DFT results

When monoclinic SnPb2ZnSe2S2 (space group P21/m, No. 11) is calculated with DFT (PBEsol), the mean electron effective mass is 0.31 electron masses.

When orthorhombic CdMg2S2Se (space group Cmc21, No. 36) is calculated with DFT (r2SCAN), the mean electron effective mass is 0.24 electron masses.

We ran HISS on PtS2Cl2 (space group C2/m) (remark: doubtful) and found that its mean electron effective mass is 0.53 electron masses.

When orthorhombic Pb4BaTeS4 (space group Imm2, No. 44) is calculated with DFT (r2SCAN), the mean electron effective mass is 0.39 electron masses.

When monoclinic Ga5InTeS5 (space group Cm, No. 8) is calculated with rev-vdW-DF2, the mean electron effective mass is 0.17 electron masses.

We ran DFT (r2SCAN) on cubic BiRb3S4 (space group I-43m, No. 217) and found that its mean electron effective mass is 1.01 electron masses.

When monoclinic LuLaO3 (space group C2/m, No. 12) is calculated with r²SCAN-L, the mean electron effective mass is 1.35 electron masses.

When cubic CaNaP (space group F-43m, No. 216) is calculated with DFT (PBEsol), the mean electron effective mass is 0.66 electron masses.

When a two-dimensional (2D) nanosheet of trigonal Pt2SnSe6 (space group P-31m, No. 162) (2 ML) is calculated with rev-vdW-DF2, the mean electron effective mass is 1.11 electron masses.

When monoclinic Ga2Al3InSe5S (space group Cm, No. 8) is calculated with rev-vdW-DF2 (remark: doubtful), the mean electron effective mass is 0.38 electron masses.

When a two-dimensional (2D) nanosheet of CdI2-type CaI2 (2 ML) is calculated with DFT-LDA, the mean electron effective mass is 0.57 electron masses.

When rhombohedral Ag2TeI6 (space group R-3, No. 148) is calculated with rVV10 (remark: doubtful), the mean electron effective mass is 0.79 electron masses.